crystal	symmetry	theory	remark	result
hexagonal ZrMoP	P-62m	r2SCAN, Reuss's bound at 300 K	-	r2SCAN Reuss-averaged bulk modulus at 300 K 200 GPa
orthorhombic Cs2MoSe4	Pnma	r2SCAN+rVV10	-	frequency of the lowest-lying optic mode at the zone centre 19 1/cm; highest Γ-point phonon frequency including LO–TO splitting 367 1/cm
cubic Y3InO	Pm-3m	isotropic Eliashberg theory in PBEsol	-	superconducting transition temperature from isotropic Eliashberg theory 0.0 K
orthorhombic ZnSnS2	Pnma	r2SCAN	-	ΔH_f -0.69 eV atom⁻¹
CaNiN	P4/mmm	r2SCAN+rVV10	-	calculated density 4.26 g/cm3; energy of cohesion 4.73 eV atom⁻¹
tetragonal LiPd2H	I4/mmm	PBEsol	-	resistivity of a square wire of width 8 nm at 300 K 9.7 uOhm cm
orthorhombic Ca3Zn2Ga2	Immm	r2SCAN	-	cell volume per atom 23.9 Å³/atom
orthorhombic Cd(HCO2)(OH)	Pmn21	r2SCAN	without LO-TO splitting	highest Γ-point phonon frequency 3555 1/cm